Calculated properties

r2SCAN+SOC run on Mn2CuAu9 (P4/mmm) finished: magnetocrystalline anisotropy energy per unit volume = 0.49 MJ/m³, MCA energy = 0.31 meV per magnetic atom
r²SCAN run on Ga5Al (I4/mcm) finished: aluminum electric field gradient (V_zz) = 0.64 ×10²¹ V/m², quadrupole asymmetry parameter for aluminum = 0.00, magnitude of e²qQ/h at the Al site = 2.26 MHz, highest Al NQR frequency = 0.679 MHz
r²SCAN run on Y3CuAl3Si2 (P-62m) finished: elastic modulus c11 = 149 GPa, elastic modulus c12 = 59.7 GPa, elastic modulus c13 = 60.4 GPa, elastic modulus c33 = 177 GPa, elastic modulus c44 = 90.4 GPa
r²SCAN run on Sr2Ca2Zn3Si5 (P-6m2) finished: heat of formation = -0.5 eV per atom
r2SCAN+SOC run on Sb2OSe2 (C2/m) finished: spin splitting ΔE_VB = 0.00 meV, k-linear spin-splitting coefficient of the valence band = 0.00 eV Å, conduction band spin-splitting energy = 0.00 meV, conduction-band spin-splitting coefficient α = 0.00 eV Å
r²SCAN run on V5Rh6Ge (Immm) finished: unscreened plasma frequency = 2.06 eV, Fermi velocity v_F (rms) = 2.62 ×10⁵ m/s, λ × ρ_0 = 32.9 ×10⁻¹⁶ Ω m², lowest plasma frequency ω_p = 1.40 eV, max. plasma freq. = 2.42 eV, product of bulk resistivity and mean free path (ρ_0λ) along the optimal axis = 23.2 ×10⁻¹⁶ Ω m²
r2SCAN+rVV10 shifted to the HSE06 gap run on C10H17Cl3CuN4O (P-1) finished: real part of the refractive index at 589 nm with the electric field 16° off the a axis = 1.67, n(589 nm) at 24° from the b axis = 1.70, n(589 nm) at 48° from c = 1.74
r2SCAN+U run on LaMnCrO6 (P-31c) finished: effective DOS N_v (T = 300 K) = 6.8e+20 cm⁻³, energy separation to the next valence band of the same spin = 0.00 eV, E_VBM − E_VBM(opposite spin) = 0.85 eV
r²SCAN run on NbRh3Sn2 (Imma), 119Sn Mössbauer resonance finished: average isomer shift relative to CaSnO3 or SnO2 = 1.40 mm/s
r²SCAN run on Ba2Mg4Sn3Bi (P-4m2) finished: heat of formation = -0.6 eV per atom
r2SCAN shifted to the HSE06 gap run on Gd2P3N7 (P-421m) finished: lowest photon energy with direct absorption coefficient α_dir ≥ 1 μm⁻¹ = 5.10 eV, calculated absorption edge offset above E_g = 0.66 eV, lowest photon energy with direct absorption coefficient α_dir ≥ 10 μm⁻¹ = 5.50 eV, α_dir(589 nm) = 0.00 per μm, maximum theoretical PV efficiency for a 0.5-micrometer-thick absorber (direct absorption only) = 0.0 %
r²SCAN run on tantalum arsenide (TaAs) (I41md) finished: color coordinate L* = 74, CIELAB red-green coordinate a* = 0.00, b* value = 2, colour coordinate C* (CIELAB) = 2